First-principles data

| Compound | System | Functional | Remark | Initial-state ΔBE(Ga 1s) vs. the Ga mean in the defect-free film [eV] | Initial-state Ga 1s core-level binding energy shift relative to the same atom in the defect-free structure [eV] |
|---|---|---|---|---|---|
| a-InGaZnO4 obtained at a quenching rate of 270 K ps⁻¹ | Ga atom (bonded to 4 O; 3.75 Å from the defect) at an O vacancy (charge +2; the missing O was bonded to 3 In and 1 Ga; nearest metals In at 2.0 Å, In at 2.2 Å, Ga at 2.8 Å, In at 2.8 Å and In at 3.5 Å) | r²SCAN | not checked against measurements; a learned potential made the glass; the structure isn't a minimum in HSE06; includes a lasting rearrangement of the glass; without the cell's charged background, about 0.2 eV higher per unit of positive charge; with the core hole its sign may differ | -0.13 | -0.26 |